Computed values

SrHgSi in P63/mmc by r2SCAN => lowest optical phonon frequency at Γ (imaginary shown as negative) 50.98 cm^-1
MgInAlTe4 in I-4 by r2SCAN => lowest optical phonon frequency at Γ (imaginary shown as negative) 56.30 cm^-1, average electronic part of the relative permittivity 6.920, polarization-averaged long-wavelength refractive index 2.631, birefringence (n_e − n_o) 0.038